Relaxed structures from a DFT study of Sb on Se's site at the I2 stacking fault on (0001) in CdSe (P63mc)

They can include metastable forms, forms that only their symmetry keeps from distorting, and reference structures, such as a clean host or a free molecule. Many lattices were held, and may come from another functional. Learned potentials proposed many of the starting structures, and made any amorphous part.

A periodic cell with the fault and a point defect at one site (96 Cd, 1 Sb and 95 Se atoms, charge -1), relaxed in r2SCAN:
192
Lattice="13.0401 -7.5287 0 0 15.0574 0 -2.1733 -1.2548 28.355" pbc="T T T"
Cd 0.004 0.001 0.001
Cd 8.692 0 0.002
Cd 10.862 3.763 -0.002
Cd -0.001 7.527 -0.001
Cd 4.347 7.525 0.001
Cd 8.692 7.523 -0.002
Cd 6.519 11.291 -0.002
Se 10.862 -3.762 2.648
Se 6.526 3.766 2.644
Se 2.174 11.285 2.648
Se 6.526 -3.769 2.658
Se 0 -0.002 2.659
Se 4.348 -0.002 2.653
Se 8.698 -0.005 2.661
Se 2.173 3.765 2.653
Se 10.86 3.76 2.658
Se 0 7.534 2.658
Se 4.346 7.533 2.66
Se 8.687 7.522 2.658
Cd 10.861 -6.272 3.531
Cd 4.347 -2.517 3.531
Cd 2.175 1.254 3.548
Cd 6.524 1.258 3.531
Cd -0.005 5.021 3.531
Cd 4.353 5.019 3.531
Cd 0.001 12.539 3.53
Cd 8.694 -2.512 3.558
Cd 10.867 1.254 3.559
Cd 8.692 5.016 3.559
Cd 2.173 8.783 3.558
Cd 6.52 8.782 3.558
Se 10.853 -6.265 6.185
Se 4.346 -2.526 6.185
Se 8.695 -2.512 6.214
Se 2.174 1.254 6.198
Se 6.534 1.264 6.185
Se 10.867 1.254 6.214
Se -0.014 5.025 6.185
Se 4.363 5.024 6.185
Se 8.692 5.017 6.214
Se 2.174 8.784 6.214
Se 6.52 8.782 6.214
Se 0.002 12.53 6.185
Cd 6.518 -3.763 7.104
Cd 10.871 -3.767 7.112
Cd -0.018 -0.012 7.054
Cd 4.366 -0.011 7.055
Cd 8.69 0 7.104
Cd 2.174 3.784 7.055
Cd 6.517 3.761 7.114
Cd 10.87 3.766 7.105
Cd 0.002 7.524 7.105
Cd 4.346 7.524 7.104
Cd 8.697 7.528 7.105
Cd 2.174 11.296 7.112
Se -0.021 -0.013 9.692
Se 4.372 -0.013 9.693
Se 2.176 3.791 9.693
Se 6.519 -3.761 9.757
Se 10.878 -3.769 9.765
Se 8.691 0 9.756
Se 6.514 3.76 9.767
Se 10.871 3.769 9.757
Se 0.003 7.526 9.757
Se 4.346 7.525 9.757
Se 8.699 7.53 9.757
Se 2.176 11.303 9.765
Cd 8.701 -2.514 10.635
Cd 2.176 1.255 10.602
Cd 10.868 1.256 10.624
Cd 8.69 5.017 10.636
Cd 2.175 8.791 10.635
Cd 6.521 8.783 10.624
Cd 10.891 -6.285 10.657
Cd 4.349 -2.485 10.659
Cd 6.501 1.243 10.659
Cd 0.023 5.008 10.658
Cd 4.328 5.007 10.659
Cd 0.003 12.573 10.658
Se 10.806 -6.255 13.31
Se 4.362 -2.57 13.311
Se 8.671 -2.495 13.295
Sb 2.174 1.257 13.306
Se 6.584 1.273 13.311
Se 10.868 1.255 13.284
Se 8.719 5.034 13.296
Se -0.045 5.065 13.31
Se 4.395 5.065 13.311
Se 2.175 8.756 13.295
Se 6.521 8.785 13.285
Se -0.013 12.486 13.31
Cd 8.659 -4.995 14.178
Cd 2.174 -1.29 14.199
Cd 6.487 -1.235 14.16
Cd 10.83 -1.235 14.178
Cd -0.032 2.53 14.198
Cd 4.381 2.528 14.196
Cd 8.731 2.534 14.178
Cd 2.175 6.236 14.16
Cd 6.559 6.295 14.178
Cd 10.903 6.294 14.159
Cd 0.004 9.997 14.178
Cd 4.345 9.998 14.178
Se 8.677 -5.002 16.848
Se 6.508 -1.247 16.836
Se 10.845 -1.249 16.848
Se 8.71 2.527 16.849
Se 2.174 6.261 16.836
Se 6.542 6.28 16.849
Se 10.879 6.281 16.835
Se 0.006 10.016 16.848
Se 4.341 10.017 16.849
Se 2.173 -1.31 16.896
Se -0.048 2.538 16.896
Se 4.396 2.538 16.895
Cd 6.498 -3.755 17.711
Cd 0.021 0.013 17.697
Cd 4.326 0.014 17.696
Cd 8.675 0.016 17.71
Cd 2.174 3.74 17.696
Cd 10.889 3.774 17.711
Cd -0.004 7.505 17.711
Cd 4.35 7.506 17.71
Cd 8.712 7.544 17.711
Cd 10.834 -3.745 17.762
Cd 6.552 3.784 17.763
Cd 2.173 11.256 17.762
Se 6.514 -3.761 20.386
Se 10.852 -3.756 20.426
Se 0 0 20.382
Se 4.347 0.001 20.381
Se 8.688 0.006 20.385
Se 2.174 3.764 20.381
Se 6.535 3.773 20.427
Se 10.875 3.767 20.386
Se -0.001 7.522 20.386
Se 4.349 7.522 20.385
Se 8.7 7.535 20.386
Se 2.173 11.277 20.426
Cd 2.174 -1.252 21.247
Cd 0.002 2.509 21.247
Cd 4.345 2.509 21.247
Cd 8.678 -5.019 21.272
Cd 6.515 -1.25 21.257
Cd 10.86 -1.241 21.269
Cd 8.71 2.509 21.269
Cd 2.174 6.267 21.257
Cd 6.528 6.289 21.269
Cd 10.872 6.277 21.259
Cd -0.008 10.025 21.272
Cd 4.355 10.026 21.268
Se 8.689 -5.021 23.939
Se 2.172 -1.255 23.921
Se 6.519 -1.255 23.926
Se 10.864 -1.251 23.935
Se -0.001 2.509 23.921
Se 4.345 2.509 23.921
Se 8.698 2.508 23.936
Se 2.174 6.273 23.926
Se 6.521 6.279 23.936
Se 10.865 6.273 23.928
Se -0.004 10.035 23.939
Se 4.349 10.034 23.935
Cd 6.517 -3.761 24.809
Cd 10.868 -3.765 24.797
Cd 0.001 0 24.797
Cd 4.344 0 24.798
Cd 8.689 -0.001 24.811
Cd 2.172 3.762 24.798
Cd 6.518 3.763 24.793
Cd 10.866 3.767 24.815
Cd 0.002 7.524 24.809
Cd 4.344 7.525 24.812
Cd 8.696 7.526 24.814
Cd 2.174 11.295 24.797
Se 6.516 -3.763 27.471
Se 10.868 -3.764 27.464
Se 0 -0.001 27.463
Se 4.347 -0.002 27.464
Se 8.692 -0.002 27.474
Se 2.172 3.764 27.464
Se 6.521 3.764 27.46
Se 10.865 3.764 27.477
Se 0.001 7.523 27.471
Se 4.346 7.526 27.474
Se 8.693 7.526 27.477
Se 2.175 11.292 27.464
Cd 8.692 -5.017 28.343
Cd 2.173 -1.256 28.348
Cd 0 2.507 28.348
Cd 4.348 2.509 28.339
Cd 0.003 10.034 28.343

A periodic cell with the fault and a point defect at one site (96 Cd, 1 Sb and 95 Se atoms, charge -1), relaxed in r2SCAN:
192
Lattice="13.0401 -7.5287 0 0 15.0574 0 -2.1733 -1.2548 28.355" pbc="T T T"
Cd 6.519 -3.765 0.003
Cd 10.867 -3.765 -0.002
Cd -0.001 -0.001 0.012
Cd 0 7.528 0.004
Cd 2.172 11.293 -0.002
Se 6.519 -3.764 2.664
Se 10.867 -3.765 2.66
Se -0.004 -0.002 2.673
Se 4.348 -0.001 2.654
Se 8.693 -0.001 2.658
Se 2.172 3.766 2.655
Se 6.52 3.765 2.652
Se 10.863 3.765 2.651
Se 0 7.528 2.665
Se 4.345 7.53 2.658
Se 8.692 7.526 2.651
Se 2.172 11.294 2.66
Cd 10.858 -6.274 3.543
Cd 4.345 -2.509 3.542
Cd 8.694 -2.511 3.542
Cd 2.176 1.257 3.535
Cd 6.52 1.256 3.535
Cd 10.866 1.258 3.537
Cd -0.001 5.018 3.542
Cd 4.347 5.019 3.535
Cd 8.693 5.019 3.538
Cd 2.172 8.786 3.542
Cd 6.522 8.781 3.537
Cd -0.005 12.541 3.543
Se 10.856 -6.27 6.202
Se 4.346 -2.516 6.201
Se 8.694 -2.519 6.201
Se 2.171 1.254 6.195
Se 6.521 1.254 6.195
Se 10.874 1.259 6.197
Se -0.006 5.023 6.201
Se 4.347 5.022 6.194
Se 8.698 5.023 6.198
Se 2.165 8.79 6.201
Se 6.527 8.788 6.197
Se -0.003 12.537 6.202
Cd 6.519 -3.764 7.102
Cd 10.868 -3.764 7.105
Cd -0.01 -0.005 7.065
Cd 4.346 -0.004 7.078
Cd 8.701 -0.004 7.066
Cd 2.169 3.767 7.078
Cd 6.524 3.767 7.079
Cd 10.862 3.763 7.104
Cd 0 7.528 7.102
Cd 4.347 7.538 7.066
Cd 8.69 7.526 7.104
Cd 2.174 11.296 7.105
Se -0.022 -0.012 9.719
Se 4.347 0 9.731
Se 8.716 -0.012 9.72
Se 2.174 3.766 9.731
Se 6.521 3.765 9.732
Se 4.347 7.556 9.719
Se 6.521 -3.757 9.758
Se 10.874 -3.767 9.76
Se 10.86 3.762 9.76
Se 0.006 7.527 9.758
Se 8.687 7.525 9.76
Se 2.174 11.301 9.76
Cd 10.866 -6.28 10.645
Cd 8.7 -2.507 10.645
Cd 2.152 1.243 10.594
Cd 6.542 1.243 10.595
Cd 10.868 1.249 10.645
Cd 4.347 5.046 10.595
Cd 2.178 8.789 10.645
Cd 6.516 8.788 10.646
Cd -0.006 12.551 10.645
Cd 4.348 -2.497 10.654
Cd 0.012 5.015 10.653
Cd 8.683 5.014 10.655
Se 2.153 1.243 13.229
Se 6.545 1.242 13.23
Se 4.348 5.048 13.23
Se 10.872 -6.278 13.296
Se 4.348 -2.498 13.307
Se 8.696 -2.504 13.297
Se 10.865 1.251 13.297
Se 0.01 5.015 13.306
Se 8.684 5.014 13.308
Se 2.18 8.783 13.297
Se 6.516 8.784 13.297
Se -0.001 12.554 13.296
Cd 4.35 2.512 14.139
Cd 8.695 -5.019 14.161
Cd 10.877 -1.26 14.188
Cd 2.173 -1.229 14.195
Cd 6.523 -1.231 14.198
Cd 0.022 2.497 14.196
Cd 8.675 2.497 14.199
Cd 2.195 6.264 14.199
Cd 6.499 6.265 14.199
Cd 10.859 6.269 14.188
Cd 0.001 10.039 14.161
Cd 4.347 10.05 14.188
Se 8.694 -5.02 16.822
Se 2.156 -1.317 16.848
Se 10.846 -1.243 16.849
Se -0.061 2.525 16.848
Sb 4.347 2.509 16.842
Se 10.889 6.286 16.849
Se 0 10.038 16.822
Se 4.347 10.013 16.849
Se 6.538 -1.316 16.851
Se 8.756 2.525 16.851
Se 2.13 6.319 16.851
Se 6.565 6.32 16.852
Cd 6.524 -3.805 17.725
Cd 10.831 -3.748 17.725
Cd 0.036 0.02 17.708
Cd 4.346 -0.039 17.737
Cd 8.66 0.019 17.71
Cd 2.141 3.782 17.738
Cd 6.552 3.783 17.738
Cd 10.903 3.781 17.726
Cd 4.347 7.489 17.711
Cd -0.032 7.551 17.725
Cd 8.727 7.551 17.726
Cd 2.17 11.253 17.725
Se 6.523 -3.773 20.397
Se 10.86 -3.762 20.397
Se 0.009 0.004 20.388
Se 4.348 -0.044 20.437
Se 8.687 0.004 20.39
Se 2.136 3.786 20.438
Se 6.558 3.786 20.439
Se 10.875 3.767 20.397
Se -0.005 7.534 20.397
Se 4.348 7.52 20.39
Se 8.7 7.534 20.398
Se 2.172 11.285 20.397
Cd 4.347 2.508 21.181
Cd 8.694 -5.019 21.272
Cd 2.166 -1.263 21.285
Cd 6.529 -1.264 21.285
Cd 10.858 -1.25 21.254
Cd -0.01 2.507 21.286
Cd 8.705 2.508 21.286
Cd 2.171 6.286 21.285
Cd 6.525 6.284 21.286
Cd 10.878 6.279 21.253
Cd 0.001 10.038 21.272
Cd 4.348 10.028 21.254
Se 8.693 -5.02 23.942
Se 10.868 -1.255 23.929
Se 4.346 2.508 23.889
Se 10.868 6.274 23.929
Se 0 10.038 23.942
Se 4.348 10.039 23.929
Se 2.165 -1.26 23.955
Se 6.529 -1.26 23.954
Se -0.008 2.504 23.955
Se 8.703 2.504 23.955
Se 2.174 6.283 23.954
Se 6.521 6.284 23.956
Cd 6.518 -3.77 24.814
Cd 10.863 -3.759 24.812
Cd -0.007 -0.005 24.823
Cd 4.347 0.013 24.782
Cd 8.702 -0.005 24.819
Cd 2.185 3.757 24.783
Cd 6.508 3.756 24.78
Cd 10.871 3.771 24.813
Cd -0.006 7.529 24.813
Cd 4.347 7.538 24.819
Cd 8.702 7.528 24.813
Cd 2.176 11.286 24.812
Se 6.518 -3.767 27.48
Se 10.864 -3.762 27.479
Se -0.003 -0.002 27.489
Se 4.347 0.002 27.459
Se 8.694 -0.002 27.485
Se 2.175 3.763 27.459
Se 6.516 3.762 27.457
Se 10.868 3.768 27.48
Se -0.003 7.528 27.48
Se 4.346 7.53 27.485
Se 8.697 7.528 27.48
Se 2.174 11.29 27.479
Cd 2.18 -1.254 28.344
Cd 6.514 -1.253 28.346
Cd 0.004 2.515 28.344
Cd 4.345 2.509 28.341
Cd 8.688 2.514 28.34
Cd 2.171 6.267 28.347
Cd 6.521 6.266 28.34

A periodic cell with the fault and a point defect at one site (96 Cd, 1 Sb and 95 Se atoms, charge -1), relaxed in r2SCAN:
192
Lattice="13.0401 -7.5287 0 0 15.0574 0 -2.1733 -1.2548 28.355" pbc="T T T"
Cd 6.519 -3.761 0.014
Cd 8.694 0 0.013
Cd 6.524 3.766 0.013
Cd 0.003 7.526 0.015
Cd 4.347 7.529 0.013
Se 10.869 -3.746 2.642
Se 0.002 0.001 2.645
Se 4.364 -0.009 2.641
Se 2.175 3.784 2.641
Se 10.852 3.756 2.641
Se 8.68 7.52 2.641
Se 2.191 11.285 2.642
Se 6.517 -3.76 2.671
Se 8.695 0 2.669
Se 6.527 3.768 2.67
Se 0.002 7.524 2.671
Se 4.348 7.529 2.669
Cd 10.851 -6.263 3.503
Cd 2.193 1.266 3.503
Cd 0.001 12.528 3.503
Cd 4.342 -2.505 3.575
Cd 8.695 -2.511 3.561
Cd 6.52 1.257 3.56
Cd 10.871 1.256 3.56
Cd 0.002 5.013 3.574
Cd 4.349 5.017 3.56
Cd 8.701 5.024 3.573
Cd 2.173 8.786 3.561
Cd 6.523 8.786 3.559
Se 10.849 -6.263 6.14
Se 2.193 1.266 6.139
Se 0 12.526 6.139
Se 4.327 -2.497 6.228
Se 8.69 -2.513 6.214
Se 6.52 1.261 6.213
Se 10.872 1.253 6.213
Se 0.001 4.996 6.227
Se 4.352 5.016 6.214
Se 8.715 5.032 6.226
Se 2.169 8.782 6.215
Se 6.521 8.789 6.213
Cd 6.505 -3.755 7.096
Cd 10.857 -3.796 7.115
Cd 0.002 0 7.065
Cd 4.325 0.025 7.115
Cd 8.693 0 7.086
Cd 2.185 3.733 7.115
Cd 6.538 3.774 7.096
Cd 10.899 3.772 7.114
Cd 0 7.51 7.096
Cd 4.347 7.529 7.085
Cd 8.716 7.554 7.114
Cd 2.141 11.301 7.115
Se 8.693 0 9.747
Se 4.347 7.529 9.747
Se 6.49 -3.747 9.757
Se 10.812 -3.726 9.768
Sb -0.001 0.001 9.769
Se 4.407 0.027 9.769
Se 10.859 3.697 9.767
Se 2.227 3.804 9.768
Se 6.55 3.782 9.757
Se 0 7.494 9.757
Se 8.632 7.556 9.768
Se 2.179 11.228 9.768
Cd 4.302 -2.484 10.604
Cd 8.651 -2.491 10.637
Cd 10.871 1.208 10.637
Cd 6.557 1.282 10.637
Cd -0.001 4.968 10.604
Cd 4.388 5.038 10.637
Cd 8.738 5.046 10.604
Cd 2.169 8.739 10.636
Cd 6.482 8.81 10.638
Cd 10.835 -6.256 10.668
Cd 2.203 1.273 10.665
Cd -0.002 12.514 10.665
Se 4.328 -2.499 13.283
Se 8.669 -2.504 13.307
Se 10.873 1.231 13.306
Se 6.536 1.272 13.306
Se -0.001 4.999 13.283
Se 4.37 5.024 13.306
Se 8.71 5.029 13.283
Se 2.166 8.76 13.306
Se 6.502 8.801 13.307
Se 10.817 -6.247 13.363
Se 2.22 1.282 13.361
Se -0.001 12.492 13.36
Cd 8.657 -5 14.221
Cd 10.866 -1.283 14.159
Cd 2.15 -1.242 14.157
Cd 6.495 -1.241 14.158
Cd -0.002 2.484 14.158
Cd 4.379 2.529 14.219
Cd 8.716 2.524 14.159
Cd 2.173 6.246 14.158
Cd 6.544 6.287 14.159
Cd 10.888 6.286 14.159
Cd -0.001 9.999 14.219
Cd 4.321 10.052 14.159
Se 2.172 -1.256 16.84
Se 10.864 -1.266 16.832
Se 6.511 -1.249 16.832
Se -0.001 2.509 16.841
Se 8.702 2.513 16.833
Se 2.174 6.263 16.832
Se 6.528 6.279 16.833
Se 10.866 6.273 16.842
Se 4.336 10.041 16.833
Se 8.672 -5.009 16.882
Se 4.366 2.52 16.881
Se -0.001 10.015 16.881
Cd 6.494 -3.751 17.727
Cd 10.868 -3.771 17.718
Cd 0 -0.001 17.713
Cd 4.339 -0.001 17.716
Cd 8.692 -0.001 17.697
Cd 2.17 3.758 17.716
Cd 6.545 3.778 17.729
Cd 10.87 3.769 17.719
Cd -0.001 7.499 17.727
Cd 4.346 7.527 17.697
Cd 8.699 7.528 17.72
Cd 2.168 11.297 17.718
Se 6.513 -3.76 20.392
Se 10.867 -3.766 20.387
Se 0 0 20.385
Se 4.346 -0.002 20.385
Se 8.693 0 20.37
Se 2.172 3.764 20.385
Se 6.528 3.768 20.394
Se 10.867 3.765 20.388
Se 0.001 7.52 20.392
Se 4.347 7.527 20.37
Se 8.694 7.528 20.389
Se 2.173 11.294 20.387
Cd 4.348 2.51 21.25
Cd 8.69 -5.018 21.255
Cd 2.173 -1.254 21.262
Cd 10.861 -1.256 21.258
Cd 6.521 -1.249 21.261
Cd 0.001 2.508 21.263
Cd 8.698 2.504 21.263
Cd 2.18 6.272 21.261
Cd 6.518 6.28 21.263
Cd 10.869 6.274 21.263
Cd 0 10.034 21.255
Cd 4.343 10.033 21.257
Se 8.691 -5.017 23.921
Se 2.176 -1.254 23.926
Se 6.522 -1.253 23.924
Se 10.866 -1.252 23.921
Se 0.002 2.511 23.927
Se 4.346 2.509 23.915
Se 8.695 2.505 23.926
Se 2.176 6.274 23.924
Se 6.517 6.277 23.926
Se 10.868 6.274 23.927
Se 0.001 10.035 23.921
Se 4.349 10.035 23.921
Cd 6.518 -3.762 24.805
Cd 10.866 -3.762 24.798
Cd 0.001 0 24.807
Cd 4.35 0.003 24.807
Cd 8.694 -0.003 24.813
Cd 2.178 3.765 24.807
Cd 6.518 3.763 24.796
Cd 10.869 3.763 24.805
Cd 0.001 7.525 24.805
Cd 4.345 7.53 24.813
Cd 8.693 7.531 24.805
Cd 2.175 11.29 24.797
Se 6.514 -3.76 27.466
Se 10.868 -3.76 27.457
Se 0.005 0.002 27.466
Se 4.355 0.006 27.467
Se 8.696 -0.008 27.472
Se 2.183 3.768 27.467
Se 6.517 3.762 27.456
Se 10.869 3.761 27.465
Se 0.001 7.52 27.466
Se 4.342 7.534 27.472
Se 8.692 7.532 27.464
Se 2.178 11.291 27.457
Cd 8.693 -5.011 28.342
Cd -2.172 -1.254 28.35
Cd 2.182 -1.257 28.342
Cd 0.003 2.518 28.341
Cd 8.689 2.507 28.342
Cd 6.516 6.271 28.341
Cd 0.008 10.033 28.342

A periodic cell with the fault and a point defect at one site (96 Cd, 1 Sb and 95 Se atoms, charge -1), relaxed in r2SCAN:
192
Lattice="13.0401 -7.5287 0 0 15.0574 0 -2.1733 -1.2548 28.355" pbc="T T T"
Cd 6.505 -3.755 0.012
Cd 10.858 -3.794 0.024
Cd 4.326 0.023 0.025
Cd 2.182 3.734 0.025
Cd 6.535 3.774 0.012
Cd 10.896 3.773 0.023
Cd 0 7.511 0.012
Cd 8.714 7.551 0.024
Cd 2.143 11.301 0.024
Se 6.493 -3.749 2.674
Se 10.814 -3.722 2.678
Sb 0.001 -0.002 2.67
Se 4.41 0.024 2.678
Se 8.693 -0.001 2.654
Se 10.855 3.698 2.677
Se 2.223 3.806 2.678
Se 6.546 3.781 2.674
Se -0.001 7.498 2.674
Se 4.346 7.529 2.653
Se 8.631 7.553 2.677
Se 2.183 11.229 2.678
Cd 4.305 -2.485 3.526
Cd -0.002 4.97 3.526
Cd 8.735 5.044 3.526
Cd 10.836 -6.258 3.569
Cd 8.655 -2.488 3.554
Cd 10.866 1.211 3.553
Cd 2.204 1.27 3.57
Cd 6.559 1.278 3.552
Cd 4.382 5.041 3.553
Cd 2.173 8.741 3.551
Cd 6.481 8.805 3.552
Cd -0.002 12.511 3.571
Se 4.337 -2.504 6.208
Se 8.685 -2.504 6.225
Se 10.866 1.246 6.224
Se 6.528 1.26 6.223
Se -0.001 5.009 6.207
Se 4.354 5.024 6.223
Se 8.702 5.025 6.207
Se 2.173 8.775 6.223
Se 6.512 8.788 6.223
Se 10.83 -6.252 6.268
Se 2.209 1.276 6.268
Se -0.001 12.506 6.268
Cd -0.001 0 7.013
Cd 6.506 -3.757 7.081
Cd 10.863 -3.751 7.111
Cd 4.359 -0.002 7.11
Cd 8.692 0.001 7.096
Cd 2.176 3.778 7.11
Cd 6.533 3.773 7.082
Cd 10.857 3.756 7.111
Cd 0 7.514 7.081
Cd 4.346 7.529 7.095
Cd 8.681 7.526 7.11
Cd 2.182 11.284 7.11
Se -0.001 0.001 9.719
Se 6.52 -3.764 9.756
Se 10.867 -3.753 9.78
Se 4.356 -0.005 9.779
Se 8.693 0.001 9.766
Se 2.173 3.777 9.779
Se 6.519 3.765 9.757
Se 10.856 3.761 9.78
Se -0.001 7.53 9.756
Se 4.346 7.53 9.765
Se 8.684 7.523 9.779
Se 2.182 11.289 9.779
Cd 10.877 -6.279 10.604
Cd 4.354 -2.513 10.644
Cd 8.687 -2.508 10.634
Cd 2.163 1.25 10.601
Cd 6.524 1.26 10.635
Cd 10.868 1.25 10.634
Cd 0 5.029 10.645
Cd 4.352 5.023 10.635
Cd 8.685 5.016 10.647
Cd 2.171 8.779 10.634
Cd 6.516 8.788 10.633
Cd -0.001 12.561 10.603
Se 10.868 -6.274 13.279
Se 4.348 -2.508 13.308
Se 8.691 -2.508 13.3
Se 2.17 1.254 13.276
Se 6.522 1.259 13.3
Se 10.868 1.255 13.299
Se 0.001 5.021 13.308
Se 4.35 5.021 13.3
Se 8.692 5.02 13.311
Se 2.173 8.782 13.299
Se 6.52 8.786 13.299
Se 0 12.551 13.279
Cd 8.7 -5.021 14.165
Cd 6.52 -1.25 14.176
Cd 10.865 -1.254 14.173
Cd 2.167 -1.25 14.161
Cd 0 2.504 14.162
Cd 4.339 2.507 14.16
Cd 8.696 2.509 14.177
Cd 2.177 6.274 14.176
Cd 6.52 6.279 14.178
Cd 10.873 6.278 14.163
Cd 0.001 10.047 14.164
Cd 4.346 10.038 14.172
Se 8.694 -5.019 16.829
Se 2.173 -1.251 16.826
Se 6.52 -1.253 16.837
Se 10.866 -1.252 16.833
Se 0.002 2.51 16.826
Se 4.342 2.508 16.824
Se 8.694 2.507 16.839
Se 2.174 6.275 16.837
Se 6.517 6.277 16.839
Se 10.868 6.276 16.827
Se -0.001 10.04 16.828
Se 4.348 10.038 16.833
Cd 6.521 -3.763 17.716
Cd 10.868 -3.763 17.707
Cd 0.001 0.002 17.714
Cd 4.346 0.002 17.716
Cd 8.694 -0.002 17.723
Cd 2.173 3.764 17.716
Cd 6.515 3.762 17.707
Cd 10.867 3.767 17.715
Cd 0 7.531 17.716
Cd 4.344 7.532 17.723
Cd 8.695 7.529 17.715
Cd 2.174 11.296 17.707
Se 6.514 -3.76 20.376
Se 10.867 -3.76 20.366
Se 0.004 0.003 20.373
Se 4.353 0.006 20.376
Se 8.695 -0.007 20.382
Se 2.18 3.769 20.376
Se 6.515 3.763 20.366
Se 10.867 3.763 20.374
Se 0 7.523 20.376
Se 4.34 7.535 20.382
Se 8.691 7.531 20.374
Se 2.177 11.293 20.366
Cd 8.693 -5.011 21.252
Cd 2.18 -1.256 21.251
Cd 6.52 -1.254 21.277
Cd 10.869 -1.257 21.276
Cd 0.001 2.518 21.251
Cd 4.348 2.512 21.276
Cd 8.687 2.508 21.251
Cd 2.173 6.275 21.277
Cd 6.514 6.272 21.251
Cd 10.868 6.276 21.26
Cd 0.006 10.036 21.251
Cd 4.344 10.043 21.277
Se 8.694 -5 23.906
Se 2.189 -1.263 23.905
Se 6.52 -1.254 23.933
Se 10.868 -1.259 23.933
Se 0 2.529 23.905
Se 4.351 2.513 23.933
Se 8.677 2.502 23.906
Se 2.173 6.275 23.934
Se 6.505 6.266 23.905
Se 10.867 6.275 23.91
Se 0.016 10.031 23.906
Se 4.342 10.043 23.934
Cd 6.52 -3.766 24.825
Cd 10.867 -3.77 24.837
Cd 0.018 0.011 24.768
Cd 4.345 0.003 24.825
Cd 8.696 0.001 24.823
Cd 10.867 3.744 24.767
Cd 2.174 3.763 24.824
Cd 6.525 3.769 24.836
Cd -0.002 7.531 24.825
Cd 4.349 7.532 24.824
Cd 8.676 7.54 24.768
Cd 2.168 11.298 24.837
Se 0.021 0.012 27.404
Se 10.867 3.741 27.403
Se 8.673 7.541 27.404
Se 6.516 -3.767 27.479
Se 10.867 -3.785 27.491
Se 4.346 0.007 27.479
Se 8.7 -0.001 27.477
Se 2.178 3.761 27.478
Se 6.537 3.775 27.49
Se -0.006 7.527 27.479
Se 4.348 7.536 27.478
Se 2.155 11.304 27.491
Cd 6.521 -1.253 28.348
Cd 2.174 6.275 28.346
Cd 10.867 6.274 28.321
